Relaxed structures from a DFT study of interstitial Ti in B4C (Cm)

They can include metastable forms and reference structures, such as a clean host or a free molecule. Learned potentials proposed many of the starting structures, and made any amorphous part.

A periodic cell (B96C24Ti, charge -3, net moment 1 μB), relaxed in r2SCAN with forces of up to 0.59 eV/Å left:
121
Lattice="-4.8622 0 8.8409 -8.7521 -5.594 -0.0004 8.7521 -5.594 0.0004" pbc="T T T"
B -4.373 -8.391 0.013
B 4.055 -8.492 0.134
B 5.121 -6.988 0.427
B 0.841 -9.772 0.546
B -3.5 -6.967 0.518
B 0.888 -7.027 0.521
B 0.866 -4.156 0.522
B 5.237 -4.231 0.516
B 0.874 -1.427 0.546
B -3.734 -4.337 0.633
B -1.996 -9.304 1.342
B -1.978 -7.504 1.342
B 2.376 -4.68 1.346
B -2.082 -3.841 1.265
B -1.926 -1.95 1.328
B -0.592 -10.298 1.435
B -6.374 -6.501 1.38
B -0.554 -6.519 1.429
B 2.373 -6.468 1.358
B -6.433 -4.728 1.413
B -0.596 -4.731 1.425
B 3.812 -3.696 1.45
B -4.935 -7.489 1.455
B 3.764 -7.481 1.463
B -0.561 -0.917 1.498
B -5.078 -3.758 1.563
B 0.94 -7.014 2.243
B 5.313 -7.009 2.223
B 0.912 -9.757 2.294
B -3.409 -6.998 2.286
B -3.477 -4.288 2.293
B 0.923 -4.168 2.272
B 5.337 -4.227 2.271
B 0.947 -1.421 2.297
B -2.573 -2.843 2.715
B -2.47 -8.408 2.806
B -6.958 -5.601 2.828
B 1.804 -5.58 2.782
B -4.318 -8.404 2.924
B -8.746 -5.592 2.915
B 0.025 -5.618 2.897
B -4.363 -2.834 2.901
C 1.115 -8.339 2.997
C -3.304 -5.654 3.139
C 5.443 -5.631 3.067
C 1.071 -2.797 3.116
B 4.096 -5.6 3.509
B -0.297 -2.819 3.509
B -4.649 -5.575 3.592
B 0.035 -8.673 3.974
C -1.632 -2.838 4.031
C -1.501 -8.451 4.097
C -5.99 -5.586 4.1
C 2.775 -5.561 4.054
B 2.017 -8.355 4.268
B -6.804 -8.386 4.437
C -5.066 -8.386 4.41
C -9.514 -5.655 4.366
B -2.408 -5.641 4.426
C -0.685 -5.61 4.391
C -5.013 -2.787 4.372
B -2.472 -0.043 4.393
B -1.684 -9.779 4.926
B -1.513 -7.082 4.945
B 2.867 -6.949 4.881
B -1.565 -4.18 4.925
B -1.559 -1.472 4.898
B -5.926 -6.943 4.971
B -5.992 -4.214 4.965
B 2.816 -4.226 4.958
B -7.672 -3.624 5.365
B -8.898 -4.739 5.644
B -4.352 -1.91 5.674
B -3.062 -10.338 5.832
B -4.45 -9.303 5.785
B -4.421 -7.495 5.787
B 1.43 -7.498 5.818
B -8.812 -6.526 5.751
B -0.006 -6.474 5.772
B -3.005 -4.725 5.836
B -0.045 -4.687 5.753
B -4.445 -3.744 5.756
B -2.988 -0.952 5.808
B -7.37 -7.476 5.864
B -2.979 -6.527 5.854
B 1.377 -3.694 5.864
B 3.08 -6.875 6.593
B -1.555 -9.83 6.654
B -1.469 -7.014 6.689
B -5.866 -6.939 6.735
B -1.487 -4.187 6.677
B 2.872 -4.216 6.726
B -1.5 -1.462 6.665
B -5.829 -4.162 6.801
B -4.793 -2.743 7.143
B -4.975 -8.387 7.226
B -9.395 -5.655 7.199
B -0.58 -5.581 7.219
B -6.782 -8.384 7.336
B -11.188 -5.643 7.315
B -2.391 -5.605 7.315
C -1.403 -8.435 7.439
B -6.425 -2.547 7.369
C 2.99 -5.573 7.497
C -1.334 -2.817 7.504
C -5.735 -5.586 7.562
Ti -8.104 -3.559 7.553
B -2.652 -2.792 8.024
B -2.635 -8.449 8.148
B 1.681 -6.051 8.131
B -7.03 -5.218 8.235
C -4.026 -8.406 8.525
C -8.482 -5.63 8.505
C 0.293 -5.545 8.53
C -3.978 -2.78 8.532
C -7.095 -1.947 8.615
C -7.502 -8.394 8.823
C -11.897 -5.616 8.835
B -4.834 -5.604 8.829
C -3.111 -5.587 8.814
B 3.86 -5.606 8.831

A periodic cell (B96C24Ti, charge -4), relaxed in r2SCAN with forces of up to 0.64 eV/Å left:
121
Lattice="-4.8622 0 8.8409 -8.7521 -5.594 -0.0004 8.7521 -5.594 0.0004" pbc="T T T"
B -8.724 -5.61 0.008
B -0.022 -5.601 0.002
C 1.724 -5.616 0
B -4.36 -2.788 0.019
B 4.042 -2.878 0.133
B -3.628 -6.989 0.427
B 0.871 -9.75 0.531
B 5.27 -6.949 0.515
B -3.507 -4.226 0.521
B 0.894 -1.431 0.537
B 0.882 -7.019 0.553
B 5.071 -4.32 0.632
B 0.852 -4.174 0.555
B -2.075 -9.414 1.319
B -1.985 -3.707 1.35
B -1.968 -1.904 1.347
B -0.596 -10.309 1.438
B -1.914 -7.541 1.354
B -6.373 -6.462 1.373
B 2.39 -6.498 1.385
B -6.368 -4.675 1.354
B -0.579 -4.702 1.447
B 2.333 -4.726 1.417
B -0.55 -0.915 1.441
B -4.983 -7.475 1.475
B 3.832 -7.48 1.458
B -0.548 -6.511 1.518
B -4.93 -3.688 1.454
B 3.696 -3.767 1.556
B -3.433 -7.004 2.228
B 0.929 -9.757 2.278
B 0.963 -7.01 2.305
B 5.283 -4.281 2.311
B -3.406 -4.223 2.277
B 0.928 -4.156 2.302
B -3.398 -1.399 2.289
B 0.945 -1.411 2.254
B -2.574 -8.433 2.737
B -6.943 -5.573 2.792
B 1.809 -5.597 2.834
B -2.461 -2.81 2.811
B -4.37 -8.428 2.91
B -8.722 -5.609 2.905
B 0.022 -5.587 2.924
B -4.309 -2.808 2.924
C 1.121 -2.736 3.002
C 1.078 -8.386 3.124
C -3.305 -5.622 3.076
C 5.46 -5.658 3.151
B -0.302 -8.401 3.485
B -4.649 -5.616 3.526
B 4.116 -5.544 3.589
C -1.624 -8.425 4.046
B 0.046 -3.065 3.991
C -5.975 -5.561 4.061
C 2.774 -5.582 4.106
C -1.495 -2.853 4.103
B -6.733 -8.344 4.275
C -5.009 -8.389 4.385
C -0.75 -5.651 4.373
C -9.428 -5.602 4.401
B -2.464 -5.636 4.401
B -6.798 -2.789 4.444
C -5.056 -2.793 4.41
B -2.399 -0.043 4.434
B -1.56 -9.768 4.933
B -1.549 -7.06 4.907
B -5.892 -6.949 4.895
B -1.677 -4.182 4.934
B 2.843 -6.944 4.971
B -5.927 -4.225 4.962
B 2.733 -4.215 4.983
B -1.505 -1.482 4.952
B 1.058 -3.617 5.346
B -0.136 -4.739 5.647
B -4.351 -7.503 5.691
B -3.008 -10.315 5.84
B -4.456 -9.334 5.757
B -7.321 -7.5 5.833
B -8.753 -6.468 5.784
B -2.982 -6.545 5.817
B -0.051 -6.522 5.761
B -8.792 -4.681 5.762
B -3.05 -4.744 5.838
B -4.438 -3.715 5.786
B -4.402 -1.911 5.781
B 1.399 -7.473 5.873
B -7.365 -3.69 5.873
B -2.972 -0.929 5.858
B -5.656 -6.876 6.612
B -1.487 -9.776 6.684
B -10.217 -7.008 6.692
B -1.49 -7.049 6.674
B -5.865 -4.214 6.732
B -1.543 -4.231 6.662
B -5.826 -1.358 6.731
B -5.864 -9.778 6.835
B -4.796 -8.348 7.149
B -9.333 -5.573 7.226
B -0.637 -5.643 7.208
B -4.949 -2.799 7.229
B -11.143 -5.602 7.322
B -2.428 -5.638 7.322
B -6.763 -2.788 7.34
B -6.431 -8.117 7.392
C -1.408 -2.833 7.431
C -1.328 -8.405 7.514
C -5.75 -5.565 7.511
Ti 0.65 -3.524 7.549
C 3.086 -5.615 7.556
B -2.651 -8.387 8.021
B 1.72 -5.226 8.002
B -7.066 -6.036 8.146
B -2.599 -2.857 8.207
C -3.973 -8.375 8.538
C 0.311 -5.625 8.492
C -8.461 -5.537 8.534
C -4.012 -2.808 8.537
C -7.07 -7.508 8.638
C -11.857 -5.584 8.829
C -7.486 -2.794 8.828

A periodic cell (B96C24Ti), relaxed in r2SCAN with forces of up to 0.59 eV/Å left:
121
Lattice="-4.8622 0 8.8409 -8.7521 -5.594 -0.0004 8.7521 -5.594 0.0004" pbc="T T T"
B -4.378 -8.374 0.029
C -2.651 -8.39 0.007
B -8.768 -5.596 0.042
C -7.039 -5.59 0.017
B -4.36 -2.807 0.009
B 0.909 -7.048 0.439
B 5.257 -6.968 0.546
B -3.5 -4.237 0.55
B 0.835 -4.16 0.497
B 5.242 -4.234 0.543
B 0.85 -9.75 0.565
B -3.505 -6.947 0.553
B 0.852 -1.442 0.564
B -1.998 -7.526 1.346
B -0.56 -6.574 1.295
B 2.41 -6.523 1.272
B 2.389 -4.691 1.28
B -2.009 -9.312 1.376
B 3.816 -7.493 1.417
B -6.394 -6.493 1.385
B -6.406 -4.683 1.385
B -0.585 -4.716 1.394
B -4.96 -3.712 1.445
B -2 -3.7 1.379
B 3.797 -3.693 1.436
B -1.996 -1.903 1.376
B -0.589 -10.284 1.468
B -4.955 -7.468 1.459
B -0.586 -0.911 1.474
B 1.035 -7.096 2.155
B 0.978 -4.168 2.201
B 0.882 -9.738 2.339
B -3.428 -6.967 2.297
B 5.303 -6.97 2.287
B -3.441 -4.218 2.299
B 5.298 -4.222 2.291
B 0.914 -1.441 2.324
B -0.072 -5.845 2.71
B 1.871 -5.636 2.665
B -2.571 -8.411 2.826
B -6.956 -5.587 2.821
B -2.59 -2.78 2.834
B -4.363 -8.38 2.913
B -8.754 -5.595 2.945
B -4.38 -2.791 2.902
C 0.947 -8.343 3.119
C -3.277 -5.596 3.124
C 5.439 -5.598 3.123
C 0.996 -2.836 3.148
B -4.621 -5.572 3.599
B 4.094 -5.565 3.558
B -0.417 -7.897 3.688
B -0.39 -3.082 3.733
C -1.704 -8.504 4.141
C -0.675 -6.298 4.108
C -5.975 -5.568 4.09
C 2.753 -5.576 4.076
C -1.725 -2.685 4.142
C -5.076 -8.36 4.411
B 1.875 -8.362 4.41
B -6.802 -8.337 4.449
C -9.467 -5.591 4.432
B -2.289 -5.623 4.377
Ti 0.735 -4.766 4.351
C -5.105 -2.773 4.386
B 6.29 -5.592 4.465
B -5.955 -4.198 4.934
B -1.575 -9.795 4.957
B -1.717 -7.191 4.986
B 2.812 -6.961 4.954
B -5.931 -6.908 4.965
B 2.875 -4.181 4.988
B -1.495 -4.023 4.985
B -1.585 -1.39 4.975
B -0.053 -6.444 5.742
B -4.422 -3.679 5.735
B -4.401 -9.271 5.795
B -4.424 -7.461 5.782
B -8.821 -6.48 5.794
B -8.815 -4.688 5.785
B -2.957 -4.66 5.806
B -4.429 -1.881 5.777
B -3.003 -10.274 5.892
B 1.365 -7.462 5.888
B -7.369 -7.424 5.889
B -3.012 -6.465 5.877
B -7.399 -3.686 5.86
B -3.018 -0.885 5.901
B 1.419 -3.593 6.028
B -0.117 -4.526 6.071
B -5.822 -9.789 6.748
B -1.49 -9.759 6.716
B -10.256 -6.99 6.728
B -1.473 -7.012 6.699
B 2.887 -6.952 6.707
B -5.852 -6.936 6.709
B -5.862 -4.197 6.674
B -1.573 -4.119 6.792
B -4.96 -8.37 7.23
B -9.372 -5.581 7.243
B -4.992 -2.786 7.207
B -2.422 -5.586 7.325
B -0.664 -5.557 7.286
B -6.781 -2.794 7.337
B -6.743 -8.342 7.397
B -11.174 -5.578 7.37
C -1.323 -8.378 7.531
C -5.735 -5.563 7.493
C 3.01 -5.58 7.547
C -1.384 -2.736 7.592
B -2.664 -8.434 7.983
B -7.075 -5.565 7.994
B 1.664 -5.607 8.029
B -2.725 -2.763 8.033
C -4.006 -8.422 8.483
C -8.405 -5.592 8.525
C 0.324 -5.606 8.536
C -4.072 -2.789 8.513
B -4.859 -5.605 8.789
C -3.131 -5.595 8.774
C -7.496 -2.797 8.839

A periodic cell (B96C24Ti, charge +2), relaxed in r2SCAN with forces of up to 0.58 eV/Å left:
121
Lattice="-4.8622 0 8.8409 -8.7521 -5.594 -0.0004 8.7521 -5.594 0.0004" pbc="T T T"
B 4.379 -8.384 0.008
B -4.303 -8.317 0.002
B 0.786 -4.191 0.446
B 0.871 -9.72 0.511
B 0.856 -7.06 0.517
B 5.252 -6.952 0.535
B -3.4 -6.882 0.519
B -3.487 -4.217 0.527
B 0.815 -1.362 0.469
B 5.285 -4.25 0.561
Ti 2.438 -2.891 0.92
B -1.944 -9.258 1.343
B -1.965 -7.479 1.348
B -6.372 -6.34 1.312
B -1.985 -3.69 1.336
B -1.991 -1.894 1.332
B -0.559 -10.254 1.428
B -4.799 -7.256 1.417
B 2.335 -6.632 1.386
B -0.579 -6.508 1.425
B -0.587 -4.701 1.409
B -6.368 -4.62 1.356
B -4.916 -3.698 1.447
B -0.587 -0.882 1.423
B 3.817 -7.507 1.46
B 2.478 -4.955 1.47
B 3.919 -4.164 1.739
B -7.807 -6.979 2.244
B 0.954 -4.225 2.246
B -3.261 -9.885 2.315
B 0.931 -9.749 2.282
B 0.888 -7.059 2.282
B 5.346 -6.961 2.29
B -3.379 -6.94 2.292
B -3.406 -4.218 2.281
B -2.527 -8.387 2.79
B -6.938 -5.559 2.798
B -2.524 -2.795 2.795
B -4.38 -8.388 2.883
B 1.745 -5.677 2.863
B -8.744 -5.584 2.91
B -0.008 -5.609 2.912
B -4.321 -2.8 2.918
C 1.149 -2.802 3.016
C 1.05 -8.409 3.123
C -3.279 -5.583 3.127
C 5.524 -5.628 3.134
B 4.051 -5.392 3.141
B -0.214 -2.82 3.505
B -0.283 -8.399 3.62
B -4.629 -5.573 3.592
C 2.815 -5.599 4.023
C -1.626 -8.395 4.109
C -5.979 -5.592 4.068
C -1.541 -2.8 4.079
B -6.787 -8.395 4.402
C -5.061 -8.385 4.389
B 1.96 -8.383 4.413
C -9.456 -5.606 4.414
B -2.425 -5.583 4.446
C -0.712 -5.588 4.41
C -5.06 -2.792 4.389
B -2.448 -0.046 4.451
B -5.93 -6.954 4.932
B 2.855 -6.923 4.901
B 2.831 -4.259 4.902
B -5.936 -4.233 4.934
B -1.58 -9.768 4.96
B -1.563 -7.03 4.964
B -1.542 -4.151 4.957
B -1.52 -1.45 4.955
B -4.426 -9.304 5.754
B -7.376 -7.485 5.833
B -4.423 -7.496 5.76
B 1.388 -7.466 5.831
B -8.783 -6.495 5.772
B -0.043 -6.488 5.771
B -8.803 -4.696 5.769
B -0.045 -4.69 5.771
B -7.38 -3.703 5.844
B -4.439 -3.709 5.764
B 1.375 -3.711 5.824
B -4.438 -1.917 5.753
B -3.012 -10.294 5.872
B -3.002 -6.503 5.872
B -3 -4.674 5.88
B -2.99 -0.955 5.906
B -1.481 -9.754 6.699
B -10.219 -7.008 6.73
B -5.866 -6.978 6.677
B -1.477 -7.019 6.704
B 2.888 -6.953 6.668
B -5.877 -4.232 6.682
B -1.492 -4.176 6.724
B 2.885 -4.225 6.66
B -4.998 -8.4 7.192
B -9.356 -5.576 7.23
B -0.605 -5.593 7.231
B -5.05 -2.798 7.189
B -6.79 -8.404 7.296
B -11.152 -5.553 7.342
B -2.397 -5.615 7.341
B -6.811 -2.792 7.31
C -1.358 -8.389 7.534
C -5.715 -5.61 7.495
C 3.012 -5.588 7.499
B -2.828 -2.595 7.484
C -1.37 -2.8 7.601
B -2.712 -8.377 7.979
B -7.053 -5.564 7.97
B 1.671 -5.595 7.981
C -4.046 -2.752 8.418
C -4.058 -8.389 8.483
C 0.345 -5.591 8.515
C -8.384 -5.55 8.489
B -4.894 -11.137 8.821
C -7.518 -8.402 8.807
B -4.869 -5.633 8.82
C -3.118 -5.621 8.822
C -11.899 -5.526 8.8
C -7.508 -2.786 8.81

A periodic cell (B96C24Ti), relaxed in r2SCAN with forces of up to 0.49 eV/Å left:
121
Lattice="-4.8622 0 8.8409 -8.7521 -5.594 -0.0004 8.7521 -5.594 0.0004" pbc="T T T"
C -2.638 -8.366 0
B -4.365 -8.34 0.039
B 0.035 -5.577 0
B -4.369 -2.814 0.039
B 0.929 -9.707 0.485
B 0.901 -7.037 0.498
B -3.458 -6.934 0.543
B 5.253 -6.946 0.545
B -3.46 -4.219 0.542
B 5.256 -4.207 0.545
B 0.901 -4.117 0.494
B 0.938 -1.454 0.481
B -6.358 -6.475 1.339
B 2.399 -6.482 1.344
B -6.359 -4.68 1.333
B 2.399 -4.673 1.339
B -0.531 -10.256 1.412
B -1.968 -9.276 1.355
B -1.963 -7.475 1.359
B -0.546 -6.487 1.421
B -0.547 -4.662 1.416
B -1.965 -3.678 1.358
B -1.969 -1.88 1.35
B -0.528 -0.904 1.415
B 3.818 -7.472 1.453
B -4.925 -7.443 1.469
B -4.927 -3.707 1.469
B 3.819 -3.681 1.455
B -3.404 -9.803 2.285
B 0.964 -9.739 2.256
B -3.412 -6.964 2.3
B 0.961 -7.001 2.257
B 5.345 -6.945 2.285
B -3.415 -4.185 2.297
B 0.961 -4.15 2.255
B 0.969 -1.417 2.256
B -2.527 -8.384 2.814
B -6.949 -5.577 2.775
B 1.827 -5.575 2.774
B -2.529 -2.767 2.813
B -4.324 -8.406 2.929
B -8.721 -5.577 2.889
B 0.042 -5.573 2.883
B -4.326 -2.751 2.925
C 1.09 -8.372 3.092
B -4.705 -5.598 3.114
C -3.255 -5.569 3.14
C 5.463 -5.577 3.123
C 1.099 -2.786 3.092
B -0.244 -8.372 3.602
B 4.11 -5.578 3.572
B -0.238 -2.773 3.59
C -5.928 -5.581 4.018
C -1.583 -8.386 4.098
C 2.763 -5.576 4.066
C -1.576 -2.752 4.09
B -2.269 -5.561 4.337
C -5.057 -8.431 4.407
B 1.958 -8.347 4.41
B -11.164 -5.575 4.442
C -9.434 -5.573 4.39
C -0.699 -5.557 4.384
B 1.963 -2.809 4.411
C -5.059 -2.722 4.403
B -5.939 -6.97 4.908
B 2.816 -6.908 4.944
B -5.935 -4.189 4.902
B 2.821 -4.246 4.946
B -1.533 -9.739 4.963
B -1.556 -7.058 5.011
B -1.518 -4.083 4.998
B -1.528 -1.408 4.959
Ti -4.104 -5.585 5.28
B -4.449 -9.392 5.81
B -4.398 -7.688 5.834
B -7.362 -7.469 5.841
B 1.384 -7.455 5.847
B -8.775 -6.473 5.756
B 0.003 -6.46 5.763
B -8.776 -4.682 5.754
B 0.011 -4.697 5.761
B -7.362 -3.685 5.839
B -4.395 -3.472 5.825
B -4.452 -1.766 5.801
B -2.966 -10.275 5.891
B 1.388 -3.7 5.852
B -2.967 -0.877 5.89
B -2.901 -7.008 6.206
B -2.89 -4.158 6.172
B -1.439 -9.74 6.72
B -1.309 -7.093 6.733
B -10.191 -7.005 6.716
B -5.837 -6.986 6.685
B 2.857 -6.921 6.709
B -5.833 -4.17 6.678
B 2.857 -4.233 6.712
B -1.314 -4.059 6.736
B -9.316 -5.577 7.219
B -0.587 -5.577 7.208
B -6.799 -8.386 7.337
B -5.04 -8.437 7.283
B -11.107 -5.576 7.346
B -2.486 -5.585 7.284
B -6.796 -2.771 7.334
B -5.035 -2.719 7.273
C -5.657 -5.576 7.473
C -1.253 -8.412 7.567
B -2.726 -8.132 7.575
C 3.005 -5.579 7.555
B -2.712 -3.015 7.559
C -1.243 -2.74 7.563
B -7.009 -5.576 7.962
B 1.668 -5.581 8.036
C -3.961 -2.783 8.437
C -3.97 -8.375 8.451
C -8.343 -5.576 8.51
C 0.329 -5.577 8.53
B -13.57 -5.582 8.837
C -11.843 -5.575 8.811
C -3.104 -5.575 8.823
C -7.499 -2.783 8.839

A periodic cell (B96C24Ti), relaxed in r2SCAN with forces of up to 0.36 eV/Å left:
121
Lattice="-4.8622 0 8.8409 -8.7521 -5.594 -0.0004 8.7521 -5.594 0.0004" pbc="T T T"
B -4.368 -8.363 0.012
B 0 -0.005 0.012
B 0.957 -7.067 0.431
B 0.872 -9.764 0.534
B -3.494 -6.931 0.532
B 5.257 -6.929 0.481
B -3.518 -4.22 0.496
B 0.94 -4.165 0.496
B 5.258 -4.215 0.505
B 0.865 -1.45 0.559
B 2.47 -6.5 1.248
B -1.982 -9.293 1.336
B -1.959 -7.498 1.333
B -0.482 -6.552 1.345
B -0.47 -4.715 1.294
B 2.432 -4.683 1.327
B -1.999 -3.654 1.278
B -1.989 -1.862 1.325
B -0.569 -10.281 1.436
B -4.942 -7.469 1.445
B 3.841 -7.471 1.383
B -6.391 -6.517 1.384
B -6.392 -4.707 1.359
B -4.972 -3.683 1.408
B 3.831 -3.683 1.428
B -0.573 -0.904 1.444
B 1.136 -7.143 2.137
B 5.312 -6.933 2.242
B -3.48 -4.17 2.245
B 0.92 -9.771 2.303
B -3.416 -6.965 2.278
B 0.99 -4.204 2.293
B 5.337 -4.205 2.26
B 0.887 -1.474 2.334
B 1.957 -5.648 2.714
B -2.52 -8.391 2.797
B 0.293 -5.866 2.807
B -6.957 -5.61 2.804
B -2.556 -2.722 2.79
B -4.332 -8.38 2.902
B -8.749 -5.599 2.914
B -4.372 -2.764 2.888
C 1.04 -8.408 3.073
C 5.454 -5.58 3.083
C -3.333 -5.549 3.081
Ti -1.355 -4.7 3.229
C 0.99 -2.849 3.165
B -4.657 -5.55 3.617
B 4.132 -5.582 3.604
B -0.269 -7.929 3.684
C -1.643 -8.426 4.108
C -0.348 -6.375 4.137
C -5.998 -5.577 4.095
C 2.789 -5.603 4.084
B -0.178 -3.213 4.137
C -1.697 -2.767 4.136
B -6.779 -8.374 4.382
C -5.065 -8.383 4.39
B 1.912 -8.383 4.399
C -9.471 -5.58 4.397
B 6.298 -5.587 4.432
C -5.091 -2.785 4.402
B -2.735 -5.499 4.606
B -1.591 -9.748 4.93
B -1.685 -7.012 4.859
B 2.808 -6.963 4.949
B -5.927 -6.943 4.94
B 2.789 -4.231 4.931
B -1.574 -1.409 4.945
B -5.967 -4.212 4.953
B -1.904 -4.014 5.117
B -0.193 -4.523 5.588
B 0.013 -6.438 5.69
B -4.458 -9.305 5.757
B -4.441 -7.513 5.778
B -7.371 -7.435 5.843
B -8.815 -6.47 5.758
B -8.832 -4.677 5.754
B -4.505 -3.676 5.832
B 1.335 -3.618 5.818
B -4.443 -1.894 5.783
B -3.025 -10.277 5.859
B 1.374 -7.474 5.889
B -3.047 -6.511 5.901
B -7.415 -3.688 5.853
B -3.017 -0.901 5.872
B -3.165 -4.66 6.03
B -1.468 -6.977 6.647
B -1.503 -9.75 6.684
B -10.246 -6.993 6.703
B -5.867 -6.963 6.686
B 2.879 -6.958 6.702
B -5.914 -4.204 6.707
B 2.848 -4.225 6.685
B -1.552 -4.108 6.732
B -0.612 -5.54 7.122
B -5.015 -8.407 7.204
B -9.377 -5.575 7.208
B -5.023 -2.781 7.24
B -6.803 -8.372 7.32
B -11.17 -5.585 7.342
B -2.395 -5.578 7.33
B -6.796 -2.786 7.328
C -1.332 -8.352 7.486
C -5.722 -5.593 7.508
C 3.021 -5.588 7.524
C -1.357 -2.75 7.555
B -2.688 -8.421 7.909
B -7.07 -5.594 7.97
B 1.672 -5.575 7.966
B -2.706 -2.756 8.003
C -4.018 -8.437 8.448
C 0.326 -5.56 8.444
C -8.408 -5.58 8.491
C -4.045 -2.792 8.506
C -7.507 -8.371 8.811
B -0.481 -8.377 8.806
C -11.887 -5.608 8.836
B -4.789 -5.621 8.774
C -3.058 -5.606 8.787
C -7.506 -2.777 8.799

A periodic cell (B96C24Ti, charge -1, net moment 1 μB), relaxed in r2SCAN with forces of up to 0.42 eV/Å left:
121
Lattice="-4.8622 0 8.8409 -8.7521 -5.594 -0.0004 8.7521 -5.594 0.0004" pbc="T T T"
B -4.362 -8.363 0.012
B -8.751 -5.596 0.011
B 0.95 -7.06 0.443
B 0.875 -9.76 0.532
B -3.49 -6.932 0.537
B 5.26 -6.929 0.477
B -3.524 -4.214 0.496
B 0.934 -4.157 0.502
B 5.259 -4.216 0.506
B 0.871 -1.445 0.552
B 2.467 -6.495 1.249
B -1.98 -9.29 1.338
B -1.956 -7.492 1.346
B -0.483 -4.689 1.287
B 2.43 -4.68 1.323
B -1.991 -3.649 1.27
B -1.988 -1.86 1.325
B -0.567 -10.279 1.435
B -4.941 -7.471 1.443
B 3.838 -7.467 1.377
B -6.384 -6.509 1.377
B -0.477 -6.532 1.363
B -6.389 -4.701 1.356
B -4.974 -3.676 1.4
B 3.83 -3.683 1.425
B -0.568 -0.902 1.441
B 1.139 -7.132 2.148
B 5.313 -6.934 2.238
B -3.482 -4.17 2.242
B 0.923 -9.768 2.3
B -3.424 -6.968 2.283
B 0.977 -4.199 2.304
B 5.335 -4.205 2.26
B 0.906 -1.462 2.322
B 1.969 -5.637 2.711
B -2.523 -8.395 2.804
B -6.953 -5.604 2.801
B -2.565 -2.727 2.779
B -4.337 -8.381 2.904
B 0.317 -5.858 2.853
B -8.746 -5.598 2.91
B -4.375 -2.762 2.879
C 1.038 -8.411 3.073
C -3.375 -5.551 3.074
C 5.456 -5.581 3.082
Ti -1.396 -4.774 3.223
C 1.018 -2.825 3.152
B 4.137 -5.581 3.606
B -4.676 -5.546 3.638
B -0.277 -7.939 3.697
B -0.23 -3.191 3.963
C -1.651 -8.443 4.114
C -0.307 -6.42 4.146
C -6.018 -5.581 4.107
C 2.797 -5.6 4.089
C -1.709 -2.762 4.117
B -6.788 -8.373 4.397
C -5.068 -8.38 4.397
B 1.906 -8.383 4.402
C -9.469 -5.587 4.397
B 6.299 -5.594 4.433
C -5.094 -2.786 4.4
B -2.74 -5.515 4.594
B -1.667 -7.011 4.848
B -1.595 -9.757 4.932
B 2.807 -6.964 4.95
B 2.789 -4.227 4.938
B -1.577 -1.419 4.942
B -5.936 -6.945 4.952
B -5.972 -4.212 4.958
B -1.866 -4.023 5.102
B -0.174 -4.522 5.625
B 0.015 -6.434 5.709
B -4.455 -9.3 5.762
B -4.443 -7.508 5.786
B -8.816 -6.478 5.758
B -8.832 -4.682 5.755
B -4.5 -3.681 5.831
B 1.334 -3.635 5.835
B -4.443 -1.899 5.782
B -3.025 -10.282 5.862
B 1.374 -7.471 5.9
B -7.376 -7.447 5.852
B -3.05 -6.508 5.905
B -7.416 -3.686 5.858
B -3.017 -0.905 5.874
B -3.153 -4.66 6.021
B -1.476 -6.982 6.64
B -1.503 -9.753 6.684
B -5.871 -6.966 6.694
B 2.883 -6.961 6.704
B -5.911 -4.206 6.71
B 2.852 -4.223 6.69
B -1.547 -4.106 6.729
B -1.494 -1.402 6.702
B -0.612 -5.543 7.118
B -5.011 -8.404 7.21
B -9.377 -5.578 7.207
B -5.02 -2.784 7.24
B -6.797 -8.375 7.327
B -11.169 -5.585 7.34
B -2.4 -5.574 7.327
B -6.792 -2.789 7.331
C -1.332 -8.356 7.482
C -5.723 -5.594 7.515
C 3.025 -5.591 7.525
C -1.352 -2.744 7.561
B -2.687 -8.399 7.905
B 1.669 -5.581 7.949
B -7.07 -5.593 7.978
B -2.701 -2.771 7.993
C 0.328 -5.56 8.443
C -4.014 -8.43 8.454
C -8.409 -5.579 8.493
C -4.039 -2.788 8.501
C -7.502 -8.372 8.817
B -0.486 -8.371 8.804
C -11.884 -5.602 8.833
B -4.79 -5.615 8.784
C -3.06 -5.6 8.787
C -7.506 -2.78 8.798
